{"formula": "Pb2ZrTiO6", "sg": "Pm", "case": "neutral Ti interstitial, 30-atom cell", "xc": "SCAN", "remark": "doubtful: the moment doesn't fit the electron count, so bands are partly filled on this k-mesh", "theoretical widest band gap in the vicinity of the Fermi level [eV]": 0.632, "theoretical gap between the highest occupied and lowest unoccupied levels [eV]": 0.000}